DFT results

RuCl2(CO)3(ads) → RuCl2(CO)2(ads) + CO(ads) on the Al-terminated (100) surface of RuAl at a CH3 precoverage of 5.6 nm⁻², 1.07 nm² surface supercell by harmonic transition-state theory on RPBE//rev-vdW-DF2 (remark: the layer rearranges into a higher form than its reference, and a lower one may exist; may be too fast, as any rise to the separated fragments isn't counted) → lg(k_fwd/s⁻¹) at 200 °C 1.9, lg(k_fwd/s⁻¹) at 300 °C 4.0, lg(k_fwd/s⁻¹) at 400 °C 5.5
amorphous InGaO_x (In/Ga = 1/1), O atom (bonded to 3 In and 1 Ga; 3.31 Å from the defect) at an O vacancy holding one H (charge -1; as H on metal; the missing O was bonded to 2 In and 2 Ga; nearest metals Ga at 1.9 Å, In at 2.1 Å, In at 2.2 Å, Ga at 2.3 Å and Ga at 3.6 Å) by DFT-r2SCAN (remark: such values missed their lab check; a learned potential made the glass; metals trap two of the electrons, and in HSE06 such forms are almost never as stable as charge +1) → ¹⁷O NMR quadrupolar coupling parameter C_Q -2.02 MHz, η_Q 0.49
the second intermediate in the aqueous cleavage of the Si-Ge bond of SiH3-GeH3 (a cluster model of SiGe) by HF2⁻ with NH4⁺, 3 further explicit waters, etchant at 1 mol/L, its parts already together, associative path; at this point: with the bond broken and a new group on the center by B3LYP-D4/C-PCM → internuclear distance of the scissile Si–Ge bond to the leaving group 4.161 Å, new-bond length d(Si–F) 1.658 Å, entering group–reaction centre–leaving group bond angle 97 degrees
the reaction chd* → cyclo[CH2CHCHCHCHCH]* + H* on Ir(111) precovered with 1.9 (MeCp) per nm², 1.61 nm² cell, chd: 1,3-cyclohexadiene by harmonic transition-state theory on r2SCAN+rVV10//rev-vdW-DF2 (remark: the same calculation in rev-vdW-DF2 missed its lab check on clean surfaces' barriers; may be too fast, as any rise to the separated fragments isn't counted) → lg(k_fwd/s⁻¹) at 200 °C 7.5, lg(k_fwd/s⁻¹) at 300 °C 8.5, lg(k_fwd/s⁻¹) at 400 °C 9.2
HfO2:Ce (Pca2₁, Ce on 12.5% of cation sites), (111) layer under equibiaxial strain of +2%, one Hf28Ce4O64 special quasi-random cell, domain-wall-free switching with interchange of spacer and polar sublayers by r2SCAN+rVV10 (remark: not checked against measurements) → ΔE(reversed − initial), same dopant site occupancy 6.4 meV per formula unit, spontaneous polarization P_s (half the switched charge along c) 44.0 μC/cm², projection of the spontaneous electric polarisation onto the film normal 25.0 μC/cm²
gas-phase reaction Ga(C2H5)2(CH3O) + CH3OH → Ga(C2H5)(CH3O)2 + C2H6 by ωB97M-V//ωB97X-D3(BJ) → Eckart tunneling coefficient of the highest-lying transition state at 100 °C 4.2, Eckart tunneling coefficient of the highest-lying transition state at 200 °C 2.3, Eckart tunneling coefficient of the highest-lying transition state at 300 °C 1.7, Eckart tunneling coefficient of the highest-lying transition state at 400 °C 1.5
clean monoclinic HfO2(001) slab, Ti atom (bonded to 4 Cl, and to O of the surface) of intact adsorbed TiCl4, θ = 0.95 nm⁻² by HSE06 ΔSCF on r2SCAN+rVV10 geometries (remark: not checked against measurements; the surface is metastable, as it has a lower form; at best metastable, as a reacted form is lower; less sure, as electrons probably drifted into a level that the hole pulls down; less sure for a transition metal in a compound) → Ti 2p3/2 core-level shift with respect to Ti bound to 4 Cl atoms in gaseous TiCl4 -1.30 eV
Sr-Ti co-doped h-BN-like GaN (4.17% Sr, 4.17% Ti of cation sites), constrained to be planar, fully relaxed Ga44Sr2Ti2N48 supercell, one special quasi-random structure by r2SCAN+rVV10 (remark: the same calculation in HSE06 missed its lab check) → calculated band gap (counting any defect levels) 1.8 eV